With RPBE//r2SCAN+rVV10, we obtain for the ligand transfer F* + TiCl4 → Cl* + TiFCl3, which hands Cl to a top Hf atom (originally bonded to 5 F and 3 O; already with 1 Cl in place of as many F) on fluorinated (-111) facet of m-HfO$_{2}$ carrying 18.3 F per square nanometre (1.31 nm² cell) (remark: r2SCAN+rVV10 missed its lab check on barriers; the ligand ends on another atom; the saddle may be that of another motion; the starting surface has a lower form; the surface is metastable, as it has a lower form) a max_(i<j) (E$_{j}$ − E$_{i}$) along the reaction path, including desorption of 1.72 eV.